| Formula | Symmetry | Case | Theory | DOS near E_F (about ±0.2 eV) [states/eV per atom] |
|---|---|---|---|---|
| LaFeCN | P4/nmm | (100) surface, 9.0 Å film | PBEsol | 0.476 |